According to r²SCAN+U, Bi2Cu5B4O14 (P-1) (remark: the magnetic order is undecided) has a largest atomic magnetic moment of 0.72 Bohr magnetons, a saturation magnetization of 0.04 T and an energy gain of the FM state over the most stable alternative spin configuration of -3 meV per magnetic atom.